Computed values

Pd3AuTe8 in C2/m; r2SCAN+rVV10; Te 5p orbital occupancy per atom 4.1; tellurium 5p band centre (filled states only, Fermi level at zero) -3.48 eV